DFT results

Crystal  Space group  System  Functional  Remark  Mean electron effective mass [electron masses]
BeGa2Te4  I-4  -1% biaxial strain in the (001) plane  GGA-PBEsol  -  0.30
dolomite (CaMgC2O6)  -  +0.8% axial strain in the [11-20] direction  GGA-PBEsol  doubtful: two programs disagree under PBEsol  1.90